Computed values

| Formula | Space group | System | Functional | Work function [eV] |
|---|---|---|---|---|
| intermetallic Pt₂AuGa | P4/mmm, #123 | (100)-oriented surface | r2SCAN meta-GGA | 4.79 |
| YNi | Pm-3m | (211) surface, no spin | DFT (PBE) | 3.05 |
| NbSiS | Immm | (103) surface | DFT (PBE) | 4.56 |
| AcPt2Si2 | P4/nmm | (111) surface | r2SCAN meta-GGA | 3.72 |
| intermetallic Pt₂Ga | Fm3̄m, #225 | (111)-oriented surface | DFT (PBE) | 5.19 |
| lanthanum rhodium antimonide (LaRhSb) | F4̄3m, #216 | (110)-oriented surface | r2SCAN meta-GGA | 3.14 |
| hafnium niobium boride (Hf₃Nb₂B₆) | Cmmm, #65 | (131)-oriented surface | r2SCAN meta-GGA | 4.02 |
| CuPtSbS₂ | Cmc2₁, #36 | (130)-oriented surface | r2SCAN meta-GGA | 5.10 |
| Yb₄Sb₂O | I4/mmm, #139 | (110)-oriented surface | r2SCAN+rVV10 | 2.36 |
| intermetallic NbPtAu | P4/nmm, #129 | (001)-oriented surface | r2SCAN meta-GGA | 5.32 |
| LiNb2Se4 | Pnnm | (100) surface | r2SCAN meta-GGA | 3.51 |
| lanthanum thorium nitride (LaThN₂) | Pmmn, #59 | (102)-oriented surface | r2SCAN meta-GGA | 1.81 |
| Re5Si3 | I4/mcm | (100) surface | r2SCAN meta-GGA | 4.55 |
| niccolite (NiAs) | - | (101̄0)-oriented surface, no spin | DFT (PBE) | 4.78 |
| Au2Be | I4/mmm | (105) surface | DFT (PBE) | 5.03 |
| Ti4As5 | P-6m2 | (0001) surface | r2SCAN meta-GGA | 5.43 |
| BaGa4 | I4/mmm | (112) surface | DFT (PBE) | 3.52 |
| hafnium tin antimonide (Hf₂SnSb₃) | P4̄m2, #115 | (001)-oriented surface | r2SCAN+rVV10 | 4.97 |
| calcium lanthanum platinum germanide (Ca₂LaPtGe₂) | Pnma, #62 | (101)-oriented surface | r2SCAN meta-GGA | 2.36 |
| Heusler YPd₂Pb | Fm3̄m, #225 | (110)-oriented surface | r2SCAN meta-GGA | 3.54 |
| magnesium molybdenum sulfide (MgMo₆S₈) | R3̄, #148 | (112̄0)-oriented surface | r2SCAN meta-GGA | 5.33 |
| B2 PdCu | Pm-3m | (110) surface | DFT (PBE) | 5.02 |
| CsCl-type RhAl | - | (110)-oriented surface | r2SCAN meta-GGA | 4.93 |
| La3Ga | Pm-3m | (110) surface | DFT (PBE) | 2.61 |
| LaPt2Si2 | P4/nmm | (103) surface | r2SCAN meta-GGA | 3.90 |
| intermetallic Ta₂Co | I4/mcm, #140 | (101)-oriented surface, no spin | r2SCAN meta-GGA | 4.32 |
| potassium palladium telluride (KPdTe) | P4/nmm, #129 | (101)-oriented surface | r2SCAN+rVV10 | 2.64 |
| TiP | Fm-3m | (100) surface | r2SCAN meta-GGA | 4.16 |
| B2 ZrOs | - | (110)-oriented surface | DFT (PBE) | 4.27 |
| intermetallic AcPt | Pm3̄m, #221 | (211)-oriented surface | DFT (PBE) | 2.72 |
| intermetallic KHgBi | P6₃/mmc, #194 | (0001)-oriented surface | r2SCAN+rVV10 | 2.11 |
| CrB-type ThRu | - | (010)-oriented surface | r2SCAN+rVV10 | 3.21 |